{"compound": "Zr6CN4O", "space_group": "C2", "system": "+3% biaxial strain in the (001) plane, other dimensions held", "method": "r2SCAN", "density of electronic states g(E) within roughly 0.4 eV on either side of the Fermi level [states/eV per atom]": 0.304, "strain energy [meV atom⁻¹]": 36.51, "average in-plane normal stress (+ tensile, − compressive) [GPa]": 14.87}
{"compound": "UGa", "space_group": "Cmmm", "system": "started as Cmmm", "method": "LDA", "density of electronic states g(E) within roughly 0.4 eV on either side of the Fermi level [states/eV per atom]": 2.001, "spin polarization near the Fermi level [%]": 2.00}
{"compound": "monoclinic NbZrSe3Te", "space_group": "Pm", "system": "+1.5% biaxial strain in the (001) plane", "method": "optB88-vdW", "density of electronic states g(E) within roughly 0.4 eV on either side of the Fermi level [states/eV per atom]": 0.558}
{"compound": "tetragonal Ga4ZnLiCo6", "space_group": "I4/mmm", "system": "+1% biaxial strain in the (100) plane", "method": "HSE06", "density of electronic states g(E) within roughly 0.4 eV on either side of the Fermi level [states/eV per atom]": 0.287, "strain energy [meV atom⁻¹]": 2.427, "average in-plane normal stress (+ tensile, − compressive) [GPa]": 3.336}
{"compound": "Nb7Ni6", "space_group": "R-3m", "system": "+2% uniaxial strain along [1-100]", "method": "PBEsol", "density of electronic states g(E) within roughly 0.4 eV on either side of the Fermi level [states/eV per atom]": 1.039, "strain energy [meV atom⁻¹]": 4.268, "σ (uniaxial, tension positive) [GPa]": 5.145}
{"compound": "Ba5Hf4Te13", "space_group": "I4/mmm", "method": "LDA", "density of electronic states g(E) within roughly 0.4 eV on either side of the Fermi level [states/eV per atom]": 0.200}
{"compound": "triclinic ordered Zr0.5Ti1.5B", "space_group": "P-1", "system": "+1.5% biaxial strain in the (100) plane, other dimensions held", "method": "r2SCAN+D3(BJ)-ATM", "density of electronic states g(E) within roughly 0.4 eV on either side of the Fermi level [states/eV per atom]": 0.710, "strain energy [meV atom⁻¹]": 7.102, "average in-plane normal stress (+ tensile, − compressive) [GPa]": 5.252}
{"compound": "rhombohedral Y2Ta3S6", "space_group": "R32", "method": "PBEsol", "density of electronic states g(E) within roughly 0.4 eV on either side of the Fermi level [states/eV per atom]": 0.582}
{"compound": "orthorhombic IrMo", "space_group": "Pnma", "system": "-3% uniaxial strain along [001]", "method": "WC", "density of electronic states g(E) within roughly 0.4 eV on either side of the Fermi level [states/eV per atom]": 0.771}
{"compound": "SrFeCr2O8", "space_group": "P-3m1", "system": "-1% uniaxial strain along [11-20]", "method": "r2SCAN", "density of electronic states g(E) within roughly 0.4 eV on either side of the Fermi level [states/eV per atom]": 0.242, "spin polarization near the Fermi level [%]": -99.50, "highest spin moment of any atom [μB]": 3.779, "strain energy [meV atom⁻¹]": 0.354, "σ (uniaxial, tension positive) [GPa]": -0.837}
{"compound": "Mg2Ru3O8", "space_group": "C2/m", "method": "PBEsol", "remark": "doubtful: two programs disagree under PBEsol", "density of electronic states g(E) within roughly 0.4 eV on either side of the Fermi level [states/eV per atom]": 0.569, "spin polarization near the Fermi level [%]": -27.81, "highest spin moment of any atom [μB]": 1.059}
{"compound": "tetragonal CdPt2Cr", "space_group": "P4/mmm", "system": "-1.2% uniaxial strain along [110]", "method": "HSE06", "remark": "doubtful: the run may have ended in a false, metastable or unconverged electronic or spin state", "density of electronic states g(E) within roughly 0.4 eV on either side of the Fermi level [states/eV per atom]": 0.489, "highest spin moment of any atom [μB]": 3.296}
{"compound": "cubic ordered Mg0.5Zn0.5Pd", "space_group": "Pm-3m", "method": "MS0", "remark": "doubtful: the k-mesh, or the interpolation on it, may be too coarse", "density of electronic states g(E) within roughly 0.4 eV on either side of the Fermi level [states/eV per atom]": 0.335}
{"compound": "ScAu6Zn", "space_group": "C2/m", "system": "P4/mmm order", "method": "AM05", "density of electronic states g(E) within roughly 0.4 eV on either side of the Fermi level [states/eV per atom]": 0.484}
{"compound": "orthorhombic AgPSe", "space_group": "Pnma", "system": "+0.8% biaxial strain in the (001) plane", "method": "MVS", "density of electronic states g(E) within roughly 0.4 eV on either side of the Fermi level [states/eV per atom]": 0.109}
{"compound": "monoclinic Mo8Nb2Ta", "space_group": "C2/m", "method": "LDA", "density of electronic states g(E) within roughly 0.4 eV on either side of the Fermi level [states/eV per atom]": 0.535}
{"compound": "Au7Ag2In2", "space_group": "C2/m", "system": "-0.5% uniaxial strain along [001]", "method": "PBEsol", "density of electronic states g(E) within roughly 0.4 eV on either side of the Fermi level [states/eV per atom]": 0.320}
{"compound": "rhombohedral Ni5Li", "space_group": "R32", "system": "no spin", "method": "TM", "density of electronic states g(E) within roughly 0.4 eV on either side of the Fermi level [states/eV per atom]": 1.929}
{"compound": "orthorhombic Ni3CoSi4", "space_group": "Pmc2_1", "system": "-3% biaxial strain in the (001) plane", "method": "rSCAN", "density of electronic states g(E) within roughly 0.4 eV on either side of the Fermi level [states/eV per atom]": 0.264}
{"compound": "trigonal Ni6Sc4SiGe", "space_group": "P-3m1", "system": "-0.8% uniaxial strain along [11-20]", "method": "r2SCAN", "density of electronic states g(E) within roughly 0.4 eV on either side of the Fermi level [states/eV per atom]": 0.557, "strain energy [meV atom⁻¹]": 0.685, "σ (uniaxial, tension positive) [GPa]": -1.978}
{"compound": "cubic NiPdMo2Si2", "space_group": "F-43m", "method": "optPBE-vdW", "density of electronic states g(E) within roughly 0.4 eV on either side of the Fermi level [states/eV per atom]": 1.015, "spin polarization near the Fermi level [%]": 11.71, "highest spin moment of any atom [μB]": 1.190}
{"compound": "monoclinic PtYSiGe", "space_group": "Cm", "method": "AM05", "density of electronic states g(E) within roughly 0.4 eV on either side of the Fermi level [states/eV per atom]": 0.323}
{"compound": "monoclinic Al9Mn3Y", "space_group": "C2/m", "method": "r2SCAN", "density of electronic states g(E) within roughly 0.4 eV on either side of the Fermi level [states/eV per atom]": 0.500}
{"compound": "NbRu2Al", "space_group": "Fm-3m", "method": "LDA", "density of electronic states g(E) within roughly 0.4 eV on either side of the Fermi level [states/eV per atom]": 0.129}